{"compound": "YScRh₂Te₂", "space_group": "P4̄m2", "method": "AM05", "energy of mixing ΔE_mix (reference states: ScRhTe and YRhTe, both in space group F4̄3m) [meV per atom]": 9.54}